DFT results

| Formula | Case | Theory | Remark | Result |
|---|---|---|---|---|
| OH-terminated α-cristobalite SiO₂(101) with 4.9 single Si-OH groups per nm² | band of the Si-O stretch of O bonded to Hf and Si (one mode per cell) at the reacting site after the step O-H* + Hf(NEtMe)4 → O-Hf(NEtMe)3* + HNEtMe, cell covering 1.6 square nanometres | r²SCAN+rVV10 | not checked against measurements; the product may have lower forms | infrared band strength per cell for out-of-plane polarisation 73 km/mol |
| clean Si(001)-2×1 | band of the Si-Si stretch of SiH3 bonded to Si (mixed with the motion of the slab's own bonds; one mode per cell) at the reacting site after the step SiH4(g) → SiH3* + H* (at the two atoms of one dimer (bare Si and bare Si)), 2.4 nm² cell | rev-vdW-DF2 | not checked against measurements; the product may have lower forms | infrared band strength per cell for out-of-plane polarisation 0.2 km/mol |
| NH₂/NH-terminated β-Si₃N₄(0001) (6.0 NH₂ nm⁻², 6.0 NH nm⁻²) | band of the antisymmetric N-H stretch of hydrogen-bonded NH2 bonded to Si (one mode per cell) at the reacting site after the step N-H* + HfCp(NMe2)3 → N-Hf(C5H5)(NMe2)2* + HNMe2, cell covering 1.5 square nanometres | PBEsol | not checked against measurements; the product may have lower forms; rough, from few k-points | infrared intensity per cell, sum of the two in-plane polarizations 380 km/mol |